Simulation summary

## (101) surface of α-cristobalite SiO$_{2}$ with a single-silanol density of 4.9 nm⁻², C atom (in CH5AlN; bonded to 3 H and Al) of the adsorbed product of the step O-AlMe2* + NH3 → O-AlMe(NH2)* + CH4 (earlier: AlMe3 monomer binds at O-H and loses Me as CH4), surface coverage 0.61 nm⁻²
PBEsol ΔSCF on r2SCAN+rVV10 geometries results
remark: not checked against measurements; the product may have lower forms
C 1s XPS chemical shift vs. gas-phase Al(CH3)3 (its C bonded to 3 H and Al): -0.41 eV

## Ru(0001)-(2×2) with 0.25 ML of O in hcp sites, C atom (bonded to 2 C and N) of intact adsorbed aniline, surface coverage 0.99 nm⁻²
PBEsol ΔSCF on r2SCAN+rVV10 geometries results
remark: not checked against measurements
core-level C 1s binding-energy shift (relative to C bonded to N and 2 C in gaseous aniline, after adding the adsorbate-free surface's work function): -0.68 eV

## pristine molybdenum (110) substrate, C atom (bonded to H and 2 C, and to 2 Mo of the surface; one of 4 alike) of intact adsorbed Ru(EtCp)2, surface coverage 0.89 nm⁻²
r2SCAN ΔSCF on r2SCAN+rVV10 geometries results
remark: not checked against measurements; partly dissociated, with a bond stretched by over 18%
C 1s chemical shift ΔE$_{b}$ against C with H, 2 C and Ru neighbours (the heavy ones at 1.43, 1.43 and 2.18 Å) in Ru(EtCp)2 vapour, corrected by adding the work function of the adsorbate-free substrate: -0.96 eV
initial-state part of the C 1s shift (relative to C bonded to H, 2 C and Ru in gaseous Ru(EtCp)2, 1.43, 1.43 and 2.18 Å from its heavy neighbours, after adding the adsorbate-free surface's work function): 1.66 eV
final-state (screening) part of the C 1s shift (relative to C bonded to H, 2 C and Ru in gaseous Ru(EtCp)2, 1.43, 1.43 and 2.18 Å from its heavy neighbours, after adding the adsorbate-free surface's work function): -2.62 eV

## bare, unpassivated amorphous Al$_{2}$O$_{3}$, C atom (in C2H6Al; bonded to 3 H and Al) of reacted AlMe2Cl (split into C2H6Al (on Al and O) and Cl (on Al)), surface coverage 0.90 nm⁻²
HSE06 ΔSCF on r2SCAN+rVV10 geometries results
remark: not checked against measurements; one small patch, and a learned potential made the glass; other products may be lower
C 1s binding energy shift relative to C bonded to 3 H and Al in gas-phase AlMe2Cl: -0.31 eV